DFT results

* Hf2RePt [No. 123]: optB88-vdW (remark: doubtful: differences from other cells or methods may come from unequal k-meshes, smearings or other settings) G_VRH 77.38 GPa, Hill Young's modulus EH 205.2 GPa, elastic constant C11 318.8 GPa, elastic constant C12 140.4 GPa, elastic constant C13 141.2 GPa, elastic constant C33 287.1 GPa
* BaMgPH [No. 129], at the lattice parameters of BaMgAsH: r2SCAN bulk modulus B0 35 GPa